r2SCAN meta-GGA run on indium gallium oxide (amorphous, 1 In per 5 Ga), O atom (bonded to 3 Ga; 3.60 Å from the defect) at an O vacancy holding two H (charge 0; as two H on metals; the missing O was bonded to 1 In and 2 Ga; nearest metals Ga at 2.0 Å, In at 2.0 Å, Ga at 2.4 Å, Ga at 3.0 Å and Ga at 3.2 Å) (remark: not checked against measurements; a learned potential made the glass; with the core hole its sign may differ) finished: initial-state ΔBE(O 1s) vs. the O mean in the defect-free film = -0.10 eV, O 1s BE shift (initial state only, same atom, defective minus pristine) = -0.37 eV
r2SCAN ΔSCF on r2SCAN+rVV10 geometries run on α-cristobalite SiO2(101) with 4.9 single silanols per nm², Sb atom (in C6H18SbSi2Zn; bonded to Zn and 2 Si) of the adsorbed product of the step O-ZnCl* + Sb(SiMe3)3 → O-Zn(Sb(SiMe3)2)* + SiMe3Cl (earlier: ZnCl2 binds at O-H and loses Cl as HCl), coverage 0.61 per nm² (remark: its lab check passed, but had no case like this; its calibration, in a metal, may not carry over; the product may have lower forms) finished: Sb 3d5/2 core-level binding energy (CLBE, from the surface's pre-adsorption vacuum level, aligned to one measured peak) = 533.20 eV
PBEsol (partly with r2SCAN force constants) + T-matrix run on w-aluminum nitride, zinc interstitial, neutral charge state (remark: not checked against measurements) finished: lowest resonant phonon-scattering frequency, sharp or broad, from the scattering phase shifts = 2.6 THz
LC-ωPBE-D3(BJ)/SMD//B3LYP-D4 run on Si(OSiH3)F2–OSiH3 + H3O⁺(aq) (Si–O acid hydrolysis, SiO2 cluster model), no explicit water beyond the model, etchant concentration 1 mol·L⁻¹, associative mechanism (remark: this method missed its lab check; with so few waters the barrier may be far off) finished: Gibbs energy of activation at 25 °C taken as the largest increase from the reactants or any preceding minimum = 105.5 kJ mol⁻¹, log10 of the per-bond transition state theory rate in s⁻¹ at 25 °C in 1 M etchant = -5.7
PBEsol on HSE06 geometries run on monoclinic zirconium dioxide in P21/c, no. 14, fluorine-yttrium pair (F_O–Y_Zr), charge +1, spin 1/2, on the O site with 3 Zr at a mean 2.09 Å, about C1 symmetry, nucleus: Zr with 7 O at 2.07 to 2.19 Å, 2.16 Å from the atom with the most spin finished: quadrupolar coupling constant of ⁹¹Zr = -15.9 MHz, net spin within the atom's Voronoi cell = -0.014 electrons
RPBE on r2SCAN+rVV10 geometries run on one Pb atom on free-standing monolayer h-BN with a four-atom hole (one N and its three neighbours) whose 6 rim atoms each carry one H (remark: the same calculation in r2SCAN+rVV10 missed its lab check) finished: E_bind at the most favourable binding site, free-atom reference, positive when bound = 0.18 eV, ETS (through-sheet penetration, free atom = 0) = 2.01 eV, energy at the most stable site relative to an adatom on the pristine sheet = -0.16 eV, energy of the penetration transition state referenced to the adatom on the pristine sheet = 2.02 eV
ωB97X-D3(BJ) run on homogeneous gas-phase protolytic reaction between NbCl4F and HF producing NbCl3F2 and HCl finished: d(Nb-Cl) for the reacting bond of reactant 1 = 2.25 angstrom, Mayer bond order of the reacting Nb-Cl bond in the first reactant = 1.13, Hirshfeld stockholder charge of the first reactant's niobium atom = 0.81 e, length of the hydrogen–fluorine bond that reacts in the second reactant = 0.93 angstrom, Mayer's bond order for the reacting hydrogen-fluorine bond in the second-listed reactant = 0.97
HSE06 hybrid DFT run on cubic Y2O3 in Ia-3, Ge on Y's site next to Hf on Y's site, charge -1, spin 1/2, on the Y site with 6 O at a mean 2.28 Å and the Y site with 6 O at a mean 2.28 Å, about C1 symmetry, nucleus: O with 1 Hf at 2.05 Å and 2 Y at 2.26 to 2.27 Å, 3.18 Å from the atom with the most spin (remark: the sign means little, as η is near 1) finished: ¹⁷O CQ = 0.97 MHz, quadrupolar asymmetry parameter ηQ = 0.92
transition-state theory with Eckart tunneling on r2SCAN-D4//ωB97X-D3(BJ) run on the gas-phase abstraction NbF5 + GeH3 → NbF4 + GeH3F (remark: not checked against measurements) finished: log₁₀ of the rate coefficient in cm³ molecule⁻¹ s⁻¹ at 100 °C in the high-pressure limit = -15.1, log₁₀ of the rate coefficient in cm³ molecule⁻¹ s⁻¹ at 200 °C in the high-pressure limit = -14.7, log₁₀ of the rate coefficient in cm³ molecule⁻¹ s⁻¹ at 300 °C in the high-pressure limit = -14.5, log₁₀ of the rate coefficient in cm³ molecule⁻¹ s⁻¹ at 400 °C in the high-pressure limit = -14.3
r2SCAN ΔSCF run on amorphous SiO2 between Mo(110) electrodes with 1.8 more O per nm², added F atom (bonded to 2 Mo at 2.14 Å with an angle of 81°; 1.7 Å into the amorphous SiO2 from the electrode's outer plane) at interstitial F (1.7 Å into the amorphous SiO2 from the electrode's outer plane) in a stack (remark: atoms' shifts narrowly missed their lab check; one small model of the interface; the stack has a lower, rebuilt form; the oxide's binding energies are probably too high) finished: F 1s core-electron binding energy (CEBE) from the Fermi level, with one-line calibration to experiment = 683.94 eV
r2SCAN+rVV10 run on indium aluminum arsenide (In3AlAs4) in P-43m, no. 215, iridium-for-aluminum substitution, alloy with ordered site occupancies (remark: this charge state isn't settled) finished: distance between Ir and its nearest neighbor As in the 0 charge state = 2.40 angstrom, Ir off-site displacement, q = 0 = 0.01 angstrom, distance between Ir and its nearest neighbor As in the -1 charge state = 2.42 angstrom, Ir off-site displacement, q = -1 = 0.01 angstrom
RPBE//rev-vdW-DF2 run on reaction Co(acac)2* → Co(CH3C(O)CHC(CH2)O)(acac)* + H* on Co/Si-terminated CoSi(100) precovered with 5.1 CH3 per nm², 1.56 nm² cell, acac: acetylacetonate (remark: any barrier to entering the layer is left out) finished: energy of the activated complex relative to the reactant in the gas phase = 3.36 eV
TASK on r2SCAN+rVV10 geometries run on 2H-MoSe2 (P63/mmc) with F on 6.25% of the Se sites (2.0×10²¹ cm⁻³), bulk layered crystal, periodic array of neutral dopants, at the undoped r2SCAN+rVV10 lattice, site symmetry m, no spin-orbit coupling (remark: not checked against measurements; another form is close in energy, and other methods may prefer it; other states lie between the host-like edges) finished: calculated doping-induced band gap change between the host-like band edges = 0.075 eV
r2SCAN + one-dimensional multiphonon theory with HSE06 coupling run on monoclinic HfO2 in P21/c, In on Hf's site next to interstitial H, net spin 1 μB at charge -1 and 0 μB at charge -2, in a metastable form at charge -2 (remark: one charge is never the lowest (negative U); the pair isn't bound at some charges; one charge would lose its carrier to a band; such values missed their lab check badly, and real capture can be far faster) finished: direct nonradiative multiphonon electron capture cross section at T = 300 K, initial charge state -1 = 3.3e-22 cm²
HSE06 on r2SCAN geometries run on a-InGaZnO (In:Ga:Zn = 3:2:1), O atom (bonded to 3 In and 1 Ga; 3.65 Å from the defect) at interstitial H (charge -1; as H on metal; nearest metals In at 1.8 Å, In at 1.9 Å, Ga at 2.9 Å, Ga at 3.0 Å and Ga at 3.1 Å) (remark: such values missed their lab check; a learned potential made the glass; usually not the lowest form at this charge; includes a lasting rearrangement of the glass) finished: C_Q(¹⁷O) = 2.29 MHz
r2SCAN meta-GGA run on c-boron nitride, missing boron atom, net magnetization 1 μB (q = -2), 0 μB (q = -3) (remark: such energies were too low in their lab check) finished: Eem for electron capture at q = -2 (vertical, if radiative) = 1.50 eV, vertical optical transition energy for electron ionization at q = -3 = 2.32 eV, vertical emission energy for radiative hole capture at charge state -3 = 2.67 eV, Franck-Condon photoionization energy for hole release from charge -2 = 3.50 eV
r2SCAN meta-GGA run on P at the coincidence interface of Mo(110) with N-terminated wurtzite AlN(000-1), one solute atom per 0.84 nm², matched at 6:5 surface cells, rotated by 19.5°, AlN strained by 1.4% and -0.6% (remark: not checked against measurements; an idealized interface, with no sites tried inside the AlN) finished: E_seg^FS, solute from a bulk substitutional site in Mo to the Mo fracture surface (negative = binding) = -2.51 eV
r2SCAN+rVV10 with PBEsol's Born charges and ε∞ run on perovskite-phase SrTiO3 with Ba occupying 4 of the Sr sites and Zr occupying 4 of the Ti sites in 8 formula units, one stress-free quasi-random supercell, space group: P1, pseudocubic axes: a ≤ b ≤ c, single domain, temperature: 0 K, strain: fixed (remark: this method missed its lab check; the cell is polar, so this may be a frozen ferroelectric's response; omits the quantum motion that keeps real SrTiO3 non-polar) finished: large-signal εr (E ∥ a, ±1 MV/cm) = 63.3, ΔPa at E = 1 MV/cm (stiffer polarity) = 5.09 μC/cm2, stored energy density at 1 MV/cm along a (stiffer field polarity) = 2.47 J/cm³, field-induced polarization along a at 1 MV/cm (softer sense) = 5.95 μC/cm2, a-axis stored energy density U at 1 MV/cm for the softer polarity = 3.06 J/cm³
DFT (PBEsol) run on a single Cr adatom on Pt(111) (remark: the same calculation in r2SCAN+rVV10 missed its lab check on barriers) finished: Ed (hopping, easiest direction) = 0.147 eV
r2SCAN+rVV10 run on Al- and Ta-codoped o-HfO2 (Pca2₁), Al at 6.25% and Ta at 6.25% of the cation sublattice, polar-phase (001) in-plane lattice, ε∥ = -2%, this phase in its lowest-energy epitaxial orientation, single quasirandom Hf28Al2Ta2O64 supercell finished: cell volume normalized per cation site = 32.81 Å^3, (σxx + σyy)/2 with z along the plane normal, tensile positive = 0.7 GPa
DD-PBE0 on HSE06 geometries run on HfZrO4 in Pc, C on O's site next to Mg on Hf's site, polar orthorhombic phase, Hf and Zr in alternate (001) planes, charge -1, spin 1/2, on the O site with 2 Hf and 1 Zr at a mean 2.11 Å, about C1 symmetry finished: spin population summed over all C atoms = 0.61 electrons, spin population summed over all Hf atoms = 0.06 electrons, spin population summed over all Mg atoms = 0.01 electrons, spin population summed over all O atoms = 0.25 electrons, spin population summed over all Zr atoms = 0.07 electrons
r2SCAN with HSE06 band edges run on cubic perovskite STO, scandium-for-titanium substitution, using elemental reference phases for the atomic chemical potentials (remark: not checked against measurements) finished: formation energy with the Fermi level at midgap = 0.76 eV, ground-state defect charge for EF − EV = Eg/2 = -1 e
r2SCAN with a full core hole run on a-InGaZnO (In:Ga:Zn = 4:1:1), O atom (neighbours Ga at 1.86 Å (which has 4 O), Ga at 1.95 Å (4 O), Zn at 2.05 Å (4 O), In at 2.26 Å (6 O)), defect-free cell from quench 7, reconstructed into a lower-energy geometry, 1 eV spectral smearing, energy scale anchored to the experimental peak of ZnO (remark: not checked against measurements; a learned potential made the glass) finished: σ_peak (O K-edge absorption, 1st of 2 peaks) = 1.14 Mb, cross section at the 2nd of 2 maxima in the O K-edge NEXAFS = 1.27 Mb
HSE06 (relaxed in HSE06) + transition-state theory with r2SCAN prefactors run on fluorine interstitial defect in amorphous In-Ga-Zn oxide of metal composition In:Ga:Zn = 4:2:3, site mean (remark: a learned potential made the glass; not checked against measurements; a lower hop is often missed; one hop doesn't show how mobile it is) finished: log10 Γ for the lowest-barrier hop of F to another site, Γ in s⁻¹, q = -1, 100 °C = -3.9, log10 Γ for the lowest-barrier hop of F to another site, Γ in s⁻¹, q = -1, 250 °C = 0.9, log10 Γ for the lowest-barrier hop of F to another site, Γ in s⁻¹, q = -1, 400 °C = 3.6
r2SCAN with half a core hole run on a-InGaZnO (In:Ga:Zn = 1:4:1), O atom (neighbours Ga at 1.84 Å (which has 4 O), Ga at 1.87 Å (4 O), Ga at 2.13 Å (6 O)), defect-free, melt-quenched sample 8, broadened by 1 eV, energy scale aligned to the experimental peak of ZnO (remark: such values missed their lab check; a learned potential made the glass) finished: O K-edge XANES peak energy (peak 5 of 5) = 544.6 eV
ωB97M-V/SMD//B3LYP-D4 run on second transition state in the aqueous oxidation of the Ge-Ge bond of Ge(OGeH3)2(GeH3)-GeH3 (a cluster model of germanium under its native oxide) by HO2⁻, 3 further explicit waters, etchant at 1 mol/L, multistep oxidation; at this point: Ge-O forms, Ge-Ge breaks and O-O breaks finished: Wiberg bond order between the central Ge and the leaving Ge = 0.59, IAO partial charge of the central Ge = 1.07 e, IAO-derived partial atomic charge on the Ge being displaced = 0.15 e
r2SCAN-D4/SMD//B3LYP-D4 run on reaction S(O)2(OH)(OOH) + Ge(GeH3)4 → H2SO4 + Ge(GeH3)3(OGeH3) in aqueous solution, undissociated solutes at 1 mol L⁻¹ in pure water, no explicit solvent molecules (remark: checked against only a few measurements) finished: ΔG at 25 °C = -337.7 kJ mol⁻¹
rev-vdW-DF2 run on the transition state for diffusion of N into the Al-terminated θ-CuAl2(001) surface, the most weakly bound atom of an adsorbed layer of 9.6 N atoms/nm² (7 per cell), with the others left on the surface, between its most stable site on the surface and that up to 2.15 Å deep (remark: the layer reconstructs the surface, and other reconstructions may be lower; a whole plane shifted sideways, so it may depend on the slab's size) finished: height of the nitrogen atom over the uppermost atoms of the pristine surface = -0.55 angstrom, minimum separation between this N and the remaining N adatoms = 2.73 angstrom, net charge on nitrogen (Bader partitioning) = -2.09 e
HSE06 hybrid DFT run on cubic diamond (carbon), aluminum-boron pair (Al_C–B_C), charge +1, spin 1/2, about Cs symmetry, nucleus: B with 3 C at 1.53 Å and 1 Al at 1.92 Å, part of the defect, 3.13 Å from the atom with the most spin (remark: probably depends on the cell's size; in a test radical the isotropic part was over 25% off the all-electron value) finished: isotropic hyperfine parameter a for ¹¹B = -4.27 MHz, A_dip(¹¹B) (A∥ = A_iso + 2A_dip) = 0.84 MHz
HSE06-D3(BJ)//r2SCAN+rVV10 run on otherwise H-covered 4H-SiC(11-20), reaction CH3* + H* → CH2* + H2(g) (elimination from an adsorbed fragment; the group's H leaves with the other site's H) at two bonded surface atoms (Si-CH3 and C-H), 1.07 nm² cell (remark: not checked against measurements; the path's product lies well above the lowest) finished: transition-state energy relative to the adsorbed products = 0.39 eV
transition-state theory on PBEsol run on isolated Au adatom at the A step of stepped Zr(0001) (square microfacet) (remark: the same calculation in r2SCAN+rVV10 missed its lab check on barriers) finished: k_hop,down per path (T = 25 °C) = 790 s⁻¹, k_hop,down per path (T = 100 °C) = 58000 s⁻¹, k_hop,down per path (T = 250 °C) = 7.7e+06 s⁻¹, k_hop,down per path (T = 400 °C) = 1.2e+08 s⁻¹
r2SCAN molecular dynamics run on initially bare TiN(100), then modified (N replaced by 2 O: 8.4 per nm²), recoil ejection of TiO from the surface, kick along the outward normal to the group TiO as a whole with ligands that it shared with its neighbours, which has 3 Ti-O and 1 O-Ti bonds to the surface and whose Ti lies 0.61 Å below the highest atom, 0.71 nm² cell at 0 K, one trajectory after a recoil of 13.89 eV finished: potential energy change at 93.9 fs = 10.69 eV, potential energy change at 127.59 fs = 11.16 eV, potential energy change at 172.5 fs = 12.02 eV